Task: estimate the DFT-PBEsol result for orthorhombic RbKS3 in Cmc2_1 (+1.5% uniaxial deformation along [001]).
Answer: largest K–ligand distance in the first coordination shell 3.676 angstrom and average strain perpendicular to the loading direction -0.343 %

Task: estimate the DFT-PBE result for YbReMnSb2 in P3m1 (remark: 4f moments left out).
Answer: DOS near E_F (about ±0.2 eV) 0.496 states/eV per atom, spin polarisation in the vicinity of the Fermi level 49.17 % and maximum atom-resolved spin moment 2.591 Bohr magnetons

Q: What does rigid-ion Morse (force field) give for GeSiO4 in Cmmm (+3% uniaxial strain along [010])?
A: The strain energy per atom is 10.84 meV per atom and the stress along the uniaxial loading direction (positive for tension) is 12.50 GPa.

Task: estimate the SevenNet-l3i5 (machine-learned potential) result for monoclinic ZnHfO3 in Cm.
Answer: formation energy -2.51 eV per atom

Task: estimate the rev-vdW-DF2 result for tetragonal Fe3SSe2 in P4/nmm (ε_biax = +1.6% in the (001) plane).
Answer: magnetic moment 0.00 μ_B/atom

Q: What does DFT-PBE give for rhombohedral Fe5Ni in R-3m (ε_biax = -0.8% in the (11-20) plane)?
A: The magnetic moment is 2.29 μ_B/atom.

Q: What does MACE-MPA-0 (machine-learned potential) give for Ru4Pt2NiAl7 in P4mm?
A: The second-order elastic constant C44 is 99.31 GPa, the Poisson's ratio (Voigt–Reuss–Hill average) is 0.295, the speed of sound (longitudinal, polycrystalline) is 5.952 km/s, the transverse sound velocity v_t of the polycrystalline aggregate is 3.211 km/s and the Debye temperature from elastic constants is 446.9 K.

Q: What does DFT-PBEsol give for trigonal BeZn3Te4 in P3m1?
A: The min. optical phonon freq. at Γ (imag. as negative) is 33.76 cm⁻¹.